Calculated properties

r2SCAN run on hexagonal CaHg3 (P6_3/mmc) finished: reflectivity at 450 nm = 69 %, reflectivity at 550 nm = 68 %, reflectivity at 633 nm = 62 %, reflectivity at 650 nm = 60 %
r2SCAN run on orthorhombic MgZrTa (Cmme) finished: reflectivity at 450 nm = 57 %, reflectivity at 550 nm = 61 %, reflectivity at 633 nm = 65 %, reflectivity at 650 nm = 65 %
r2SCAN+rVV10 run on rhombohedral Pd3InSb8 (R-3) finished: reflectivity at 450 nm = 63 %, reflectivity at 550 nm = 62 %, reflectivity at 633 nm = 61 %, reflectivity at 650 nm = 60 %
r2SCAN run on orthorhombic Ca6Ag5 (Immm) finished: reflectivity at 450 nm = 60 %, reflectivity at 550 nm = 67 %, reflectivity at 633 nm = 70 %, reflectivity at 650 nm = 71 %